DFT results

According to r2SCAN, Mg on B's site next to a vacancy of N in h-BN [P63/mmc] (at the measured lattice, charge 0) (remark: the vacancy's electrons may be shared out unevenly) has a Bader charge of B (mean over 2 atoms 1.9 Å from the defect's centre) of 1.44 e, a Bader charge of N (mean over 2 atoms 2.2 Å from the defect's centre) of -2.20 e, a Bader charge of N (mean over 2 atoms 2.5 Å from the defect's centre) of -2.20 e, a Bader charge of B (mean over 2 atoms 2.7 Å from the defect's centre) of 2.21 e, a Bader charge of N (one atom 2.9 Å from the defect's centre) of -2.27 e and a Bader charge of B (one atom 3.0 Å from the defect's centre) of 2.20 e.